Simulation summary

compound; system; functional; remark; optical dielectric constant along the a axis; ε^∞_bb; ε^∞_cc
rutile TiO₂ with 1 Ti replaced by Y and 1 O by Cl in a supercell of 16 formula units; lowest-energy configuration found, relaxed to zero stress, space group Cm, parent rutile axes with a ≤ b; DFT (LDA); "the same calculation in PBEsol on the r2SCAN+rVV10 structure missed its lab check; the rutile cell can't hold a distortion that may lower it; its symmetry isn't settled"; 6.66; 6.66; 7.93